Computed values

According to ωB97X-D3(BJ), gaseous CrO2(OiPr)2⁺ (doublet, cation of: diisopropoxodioxochromium) (remark: the ion is at best metastable) has a lowest Hirshfeld spin population on one isopropoxo ligand of 0.00 and a highest Hirshfeld spin population on one isopropoxo ligand of 0.96.